First-principles data

Q: What does HSE give for tetragonal BaGa(100) (space group I4/mmm) (14.6-Å-thick slab)?
A: The work function is 3.09 eV.

Q: What does GGA-PBEsol give for the (11-20) surface of Sc2SbTe (space group P63/mmc) (6.1 Å film)?
A: The work function is 3.87 eV.

Task: estimate the HSE result for tetragonal Ca₄In₂O(001) (space group I4₁/amd) (20.5-Å-thick slab).
Answer: work function 3.22 eV

Task: estimate the r²SCAN result for orthorhombic Mg₆Sn₅Bi(001) (space group Immm) (14.5-Å-thick slab) (remark: doubtful: the cells may differ in a second way, such as a distortion that only some of them made, so their differences needn't come from the stated change).
Answer: work function 3.77 eV

Q: What does r²SCAN give for a (110) film of Zr₂PdAl (thickness ≈ 11 Å)?
A: The work function is 3.90 eV.

Q: What does GGA-PBEsol give for orthorhombic MnSnSb₂O₈(010) (space group Cmmm) (10.2-Å-thick slab) (remark: not the ground state)?
A: The work function is 5.40 eV.

Q: What does WC give for trigonal SrCaNi₃(112̄0) (space group P3m1) (4.0-Å-thick slab)?
A: The work function is 2.42 eV.

Task: estimate the rev-vdW-DF2 result for the (001) surface of Pd4Ag3 (space group I4/mmm) (14.0 Å film).
Answer: work function 4.67 eV

Task: estimate the r²SCAN result for tetragonal WCo₂Ni(100) (space group I4/mmm) (3.6-Å-thick slab).
Answer: work function 4.92 eV

Task: estimate the HSE result for a (100) film of MnCo₄Ni₄ (thickness ≈ 11 Å, indices referred to the ordered cell, Pd substituted for the outermost Ni).
Answer: work function 4.11 eV

Q: What does r²SCAN give for a (100) film of ZrTiAg (roughly 9 Å in thickness, outermost Ag sites occupied by Li) (remark: doubtful)?
A: The work function is 3.24 eV.

Q: What does PBEsol+SOC give for a (010) film of Y₂CuTe (thickness ≈ 11 Å, indices referred to the ordered cell, Se substituted for the outermost Te)?
A: The work function is 3.32 eV.